r2SCAN run on Hf8Ni4N [Imma], (110) slab, spin-paired calculation finished: surface energy σ = 2.29 J/m^2
r2SCAN run on Hf4ON [P21/c], (11-1) surface finished: surface energy σ = 2.16 J/m^2
r2SCAN run on CaBeGe [P-6m2], (11-23) slab finished: surface energy σ = 1.18 J/m^2
r2SCAN run on V6C2N [P-31m], (2-1-12) slab finished: surface energy σ = 3.07 J/m^2